DFT results

Mg3HgS4 (Pmm2) was studied in HSE06, where its computed electronic band gap equals 2.9 eV.